* C₁₆H₁₂O₂ (P2₁): r2SCAN+D3(BJ) theoretical energy gap 2.95 eV
* Ni8As2P (C2/m): HSE06 ΔH_f -0.33 eV per atom
* calcium zinc selenide Ca₄ZnSe₅ (R-3m): mBJ theoretical energy gap 2.84 eV
* molybdenum gallium silicide Mo₂Ga₃Si (Fdd2): SevenNet-0 (machine-learned potential) (remark: doubtful: it relaxed to a cell whose proportions differ from the given one's by over 8%) lowest optical phonon frequency at Γ (imaginary shown as negative) 46.53 cm⁻¹
* intermetallic Co₂Pd₂Pt (I4mm), at the lattice parameters of Co₂Pd₂Ni: PBEsol (remark: doubtful) magnetocrystalline anisotropy energy (MAE, easy axis positive) 0.104 meV per atom, K_u 1.368 MJ/m³
* Al4 In2 N5 P1 (P3m1): MACE-MPA-0 (machine-learned potential) ΔH_f -0.72 eV per atom
* cobalt palladium zirconium silicide CoPdZrSi₂ (F222): r²SCAN cell parameter a 5.390 Å, cell length b 9.984 Å, lattice parameter c 16.16 Å, mass density 7.164 g/cm3, average nearest-neighbor distance 2.397 Å
* EuLi4P3 (P4/mmm): PBEsol mass density 3.446 g/cm3, average nearest-neighbor distance 2.444 Å, cell parameter a 4.077 Å, lattice parameter c 7.905 Å, average distance from the Li site to its 9 nearest neighbors 2.681 Å